{"formula": "monoclinic LaOS", "sg": "C2/m, no. 12", "xc": "r2SCAN with independent particles and G0W0's gap, at 315 nm", "refractive-index anisotropy Δn at 315 nm (when below the direct energy gap)": 0.310, "refractive index n at 315 nm (below the direct band gap)": 2.45}